First-principles data

Task: estimate the r²SCAN result for V2Ru5P [Pbam].
Answer: average volume per atom 13.0 Å³ per atom

Task: estimate the r²SCAN result for K2TlCu3F12 [C2/m].
Answer: average volume per atom 14.8 Å³ per atom

Task: estimate the r²SCAN result for Ca5Au4Bi [P4/mmm].
Answer: average volume per atom 24.8 Å³ per atom

Q: What does r²SCAN give for Ca4AlGe3 [Pmm2]?
A: The average volume per atom is 25.5 Å³ per atom.

Q: What does r²SCAN give for Pd5Cu6Zn [Immm]?
A: The average volume per atom is 13.1 Å³ per atom.

Task: estimate the r²SCAN+rVV10 result for LiTl2TbCl6 [P2_1/c].
Answer: average volume per atom 26.2 Å³ per atom

Task: estimate the r²SCAN result for Zr3Pd2Al [P4/mmm].
Answer: average volume per atom 18.5 Å³ per atom

Task: estimate the r²SCAN result for CaRh2TeO6 [R3].
Answer: average volume per atom 11.9 Å³ per atom

Task: estimate the r²SCAN result for LaPd4Cu [P-6m2].
Answer: average volume per atom 17.9 Å³ per atom

Task: estimate the r²SCAN result for BaNi2Ir [R-3m].
Answer: average volume per atom 20.7 Å³ per atom

Q: What does r²SCAN+U give for Sr2Pb2Cu3CmO8 [P2/m]?
A: The average volume per atom is 14.7 Å³ per atom.

Q: What does r²SCAN+rVV10 give for C24H30N6O6S2 [P-1]?
A: The average volume per atom is 9.3 Å³ per atom.